[r²SCAN] RbPbF3 [P21/c]: theoretical density = 5.35 g cm⁻³, energy relative to the most stable decomposition products = 35 meV/atom, cohesive energy of the solid = 3.90 eV per atom